Simulation summary

- Ru(0001) slab with an ordered (2×2) overlayer of O adatoms in threefold hcp positions (¼ monolayer), surface Ru atom (bonded to H and 9 Ru; 1.2 Å below the adsorbate-free surface's top heavy atom; one of 2 alike) beside intact adsorbed SiMe3(NEt2), surface coverage 0.99 nm⁻²: PBEsol ΔSCF on r2SCAN+rVV10 geometries (remark: its lab check passed, but had no case like this) core-level Ru 3d5/2 binding energy (from the Fermi level, calibrated to one measured line) 279.60 eV, core-level Ru 3d5/2 binding-energy shift (relative to the substrate's own line) -0.39 eV
- pristine RuAl (110) facet, Ru atom (bonded to 7 C, and to 2 Al of the surface) of intact adsorbed tricarbonyl(1,3-cyclohexadiene)ruthenium, surface coverage 1.00 nm⁻²: RPBE ΔSCF on r2SCAN+rVV10 geometries (remark: its lab check passed, but had no case like this; its calibration, in a metal, may not carry over; less sure for a transition metal in a compound) core-level Ru 3d5/2 binding energy (from the Fermi level, calibrated to one measured line) 280.28 eV